Calculated properties

Li4Bi2Te (I4/mmm) by r²SCAN, for the best-conducting or the mean polarisation => lowest plasmon energy for the most conductive or the average polarisation 12.98 eV
LuBO3 (C2/m) by r²SCAN => mass density 6.18 g/cc, energy relative to competing phases 73 meV atom⁻¹, atomization energy per atom 7.07 eV atom⁻¹ [expt.: LuBO3 (phase not stated): density = 6.9 g/cm³]
RaBa3Ta2O9 (#176) by HSE => computed minimum direct band gap 5.64 eV
Y2TiSiO7 (Cm), gap: HSE06, wavelength: 589, thickness: 500 by an independent-particle absorption spectrum (r²SCAN, shifted to HSE06's gap) => computed blueshift of the optical absorption onset from the electronic band gap 0.12 eV, n(589 nm) 1.84, birefringence at 589 nm 0.031
Rb4HgAs2 (#166) by HSE => computed Eg 1.19 eV
AgHgScI6 (#149) by r²SCAN+rVV10 => electron effective mass for density of states calculations 1.58 m_0, electron effective mass in the lightest direction 0.83 m_0, electron effective mass in the heaviest direction 0.93 m_0, splitting between the lowest and next conduction bands at the conduction band minimum 0.92 eV, m*_DOS,h 4.26 m_0, hole effective mass in the lightest direction 1.17 m_0
Cs2CaSnO4 (#82) by r²SCAN => mass density 4.56 g/cc, energy relative to competing phases 57 meV atom⁻¹, atomization energy per atom 4.32 eV atom⁻¹
CaPd5 (#191) by r²SCAN+rVV10 => ΔHf -0.35 eV atom⁻¹
Sc2Zr12Ni10Cu41 (#174) by r²SCAN, from the Fermi surface => average unscreened plasma frequency 1.24 eV
Ruddlesden–Popper Sr3Ti2O7 by r²SCAN+rVV10 => mass density 5.09 g/cc, energy relative to competing phases -2 meV atom⁻¹, atomization energy per atom 6.43 eV atom⁻¹
RbSnCl2F (#8) by HSE => computed Eg 5.01 eV
Mg2PdH2 (#139) by r²SCAN => ΔHf -0.31 eV atom⁻¹
ZnAlSbTe (#8) by r²SCAN => volume per atom 29.1 Å3/atom
NbV2 (#194) by r²SCAN => volume per atom 15.1 Å3/atom
Mg3ZnTe (#160) by r²SCAN+rVV10 => mass density 3.80 g/cc, energy relative to competing phases 262 meV atom⁻¹, atomization energy per atom 2.12 eV atom⁻¹, N(EF) 0.41 per eV per atom
PtGa (P213) by r²SCAN => electrical resistivity of a square nanowire 8 nm wide at 300 K (r2SCAN) 64.1 uOhm cm